Simulation summary

[transition-state theory on ωB97M-V//r2SCAN+rVV10] amorphous SiO2 with 4.1 OH per nm², reaction O-H* + HfCp(NMe2)3 → O-Hf(C5H5)(NMe2)2* + HNMe2 (HfCp(NMe2)3 = (cyclopentadienyl)tris(dimethylamido)hafnium) at a full inhibitor layer of butanoic acid (bound by nPrCOOH + OH* → C4H7O2* + H2O; 3.4 per nm²), 1.45 nm² cell, gas at 10 Pa (remark: not checked against measurements; from a constrained structure, not a true saddle; one patch of a glass that a learned potential made; the slab has a lower form; with estimated vibrations): Arrhenius activation energy for reaction from the adsorbed state (250 °C) = 0.90 eV, log10(k/s⁻¹) from the adsorbed state at 250 °C = 1.6, log10 of the reaction probability at 250 °C = -9.2
[transition-state theory on r2SCAN+rVV10] amorphous Al₂O₃ surface bearing 7.2 OH groups per nm², reaction Mo(CO)6 → Mo(CO)5* + CO at a full inhibitor layer of 1,2,4-triazole (bound by triazole + OH* → C2H2N3* + H2O; 2.7 per nm²), less one molecule per cell,, lateral cell area 1.11 nm², under 10 Pa of gas (remark: not checked against measurements; one patch of a glass that a learned potential made; the slab has a lower form; with estimated vibrations): Arrhenius activation energy for reaction from the adsorbed state (250 °C) = 1.24 eV, log10 of the prefactor of the reaction from the adsorbed state in s⁻¹ at 250 °C = 12.3, log10(k/s⁻¹) from the adsorbed state at 250 °C = 0.3, log10 of the backward rate constant (s⁻¹) at 250 °C = 7.0, log10 of the reaction probability at 250 °C = -10.9
[transition-state theory on r2SCAN+rVV10] bare W(110), reaction Hf(OtBu)4 → C16H35HfO4* + H* (by C-H scission; Hf(OtBu)4 = tetrakis(tert-butoxo)hafnium) at a full inhibitor layer of pyridine (bound by pyridine → C5H4N* + ½ H2; 4.7 per nm²), 1.48 nm² cell, gas at 10 Pa (remark: not checked against measurements; the inhibitors move aside, over an unknown barrier; with estimated vibrations): Arrhenius activation energy for reaction from the adsorbed state (250 °C) = 2.73 eV, log10 of the prefactor of the reaction from the adsorbed state in s⁻¹ at 250 °C = 9.7, log10(k/s⁻¹) from the adsorbed state at 250 °C = -16.6, log10 of the backward rate constant (s⁻¹) at 250 °C = 9.4, log10 of the reaction probability at 250 °C = -29.4
[transition-state theory on optB88-vdW//r2SCAN+rVV10] bare Ru(0001), reaction Hf(NMe2)4 → C8H23HfN4* + H* (by C-H scission; Hf(NMe2)4 = tetrakis(dimethylamido)hafnium) at a full inhibitor layer of hexafluoroacetylacetone (enol) (bound by Hhfac → C5HO2F6* + ½ H2; 2.5 per nm²), less one molecule per cell,, 1.57 nm² cell, gas at 10 Pa (remark: not checked against measurements; with estimated vibrations): Arrhenius activation energy for reaction from the adsorbed state (250 °C) = 0.20 eV, log10(k/s⁻¹) from the adsorbed state at 250 °C = 11.1, log10 of the backward rate constant (s⁻¹) at 250 °C = 7.7, log10 of the reaction probability at 250 °C = 0.0